First-principles data

| Crystal | Space group | Case | Functional | Remark | Electronic density of states near the Fermi level (within about 0.4 eV) [states/eV per atom] |
|---|---|---|---|---|---|
| SnHfS$_3$Te | P3m1 | substitutional Se on the S site (SeS) (site 2 of 3), 1 in 12 | HSE06+D3(BJ) | doubtful | 0.165 |